Computed values

According to DFT (r2SCAN), Al<sub>8</sub>Fe<sub>4</sub>Ti (space group I4/mmm) has a largest atom-resolved magnetic moment of 1.88 μB, a magnetisation μ<sub>0M</sub> of 0.38 T and a magnitude of the spin polarisation P at the Fermi energy of 26 %.
At the DFT (r2SCAN) level, Pd<sub>2</sub>HgF<sub>6</sub> (space group Pmn2<sub>1</sub>) shows a largest atom-resolved magnetic moment of 1.31 μB, a magnetisation μ<sub>0M</sub> of 0.00 T and an energy by which FM order is favored over the best competing order of -164 meV per magnetic atom.